Simulation summary

crystal  system  theory  shortest Al(adsorbate)-Se(surface) bond length [Å]  largest Al-Cl bond length change, adsorbed minus free molecule [Å]
AlCl3/monolayer WSe2, freestanding  non-dissociative adsorption, θ = 0.66 nm⁻²  r2SCAN+rVV10  2.67  0.031